Computed values

Q: What does r²SCAN+rVV10 give for Rh_2 on β-Si₃N₄(101̄0) (4.5 NH₂ nm⁻² and 4.5 NH nm⁻²) (lowest total energy among the structures sampled, no cluster-surface reaction) (remark: this method missed its lab check; an atom lies within the surface; may include a change of the surface itself)?
A: The average adatom–adatom binding energy per atom of the cluster, isolated-adatom reference (positive = attractive) is 0.42 eV and the binding energy of one atom to the rest of the adsorbed cluster, relative to an isolated adatom (positive if bound) is 0.84 eV.